Computed values

At the r2SCAN level, a neutral vacancy on the Te sublattice (next to 3 Hf) in a sheet of hafnium titanium telluride Hf₂TiTe₆ (27-atom host supercell) shows an out-of-plane distance between the outermost atoms of 3.579 Å, a mean radial displacement of the defect's first coordination shell (positive outward) of 0.334 Å and a largest host-atom relaxation distance of 0.351 Å.
At the PBEsol level, Cd₃Zn₂SeTe₄ in Cm shows a lattice parameter a of 7.629 Å, a b-axis lattice constant of 4.419 Å, a c of 18.24 Å, a ρ of 5.766 g cm⁻³, an average nearest-neighbor distance ⟨dNN⟩ of 2.652 Å and an average nearest-neighbor distance around Te (CN = 4) of 2.718 Å.